Ga₅FeHf [P4/mmm]
functional: DFT-r2SCAN
antiferromagnetic ordering temperature: 534 K
speed of the fastest magnons: 130 km s⁻¹
smallest spin wave velocity: 100 km s⁻¹

silver iodate [Pca2₁], r2SCAN+rVV10 optimized structure
functional: G0W0 and the Bethe-Salpeter equation, for the lowest exciton, which may be dark or indirect
calculated optical bandgap: 3.81 eV
measured: band gap 3.4 eV (approximate value)

ZnCu₂O₄ [Fd3̄m], neutral Cu vacancy defect, Cu-rich limit
functional: DFT-r2SCAN
remark: ends as Zn on Cu's site beside a vacancy of Zn
E_form: 5.2 eV

SnIr₂Mg₂ [C2/c]
functional: DFT-r2SCAN
Ir quadrupolar coupling magnitude: 403 MHz
highest NQR transition frequency for Ir: 203 MHz

Na2Mg(CO3)2 [R-3], at 300 K
functional: DFT-r2SCAN
phonon thermal conductivity along the a axis: 4.0 W/mK
κ_L,b: 4.0 W/mK
κ_L,c: 3.1 W/mK

film of KLuS₂(101̄4) (R3̄m) on Pb₂ZrTiO₆(110) (I4mm) [perovskite (100)]
functional: r²SCAN+rVV10 with HSE06 band edges
remark: this method missed its lab check
conduction band discontinuity ΔE_c (positive if higher in KLuS₂): 1.45 eV

iridium(IV) sulfide [Pnma]
functional: r²SCAN with spin–orbit coupling
remark: The undoped crystal's own electrons and holes change the coefficient by 10 μV/K or more up to 10¹⁸ per cm³ at 600 K and up to 10²⁰ at 900 K, and the second set's often at heavier doping and lower temperature too. Those values hang on the gap, and on giving electrons and holes the same relaxation time. r2SCAN usually makes a gap too narrow. HSE06 gives these bands a gap of 1.11 eV
S (undoped, 300 K): 147 μV/K

CaAs [P-62m]
functional: r²SCAN+rVV10 shifted to the HSE06 gap
optical absorption coefficient for vertical transitions at a wavelength of 589 nm: 3.8 per μm

SnCdAg₂Se₂S₂ [C2]
functional: r²SCAN+rVV10 and r²SCAN
polaron mass for holes: 0.87 m_0

Sc₂TeSe₂ [Immm], Mn dopant on a Sc site
functional: r²SCAN+rVV10 with HSE06 band edges
charge-state transition level (0/−) referenced to the VBM: 0.23 eV
charge-state transition level (0/−) under the CBM: 1.11 eV

Pt₂Ni₃ [R3̄m]
functional: DFT-r2SCAN
intensity reflection coefficient at 450 nm: 68 %
intensity reflection coefficient at 550 nm: 72 %
intensity reflection coefficient at 633 nm: 74 %
intensity reflection coefficient at 650 nm: 74 %

Ga₂Au₂ZrLa [P6̄m2]
functional: DFT-r2SCAN
electric field gradient asymmetry η at the gold nucleus: 0.00
Au quadrupolar coupling magnitude: 374 MHz
highest NQR transition frequency for Au: 187 MHz